With DFT-LDA, we obtain for CO2 (Pbcn) an energy relative to the Cmce phase of 5.24 meV/atom.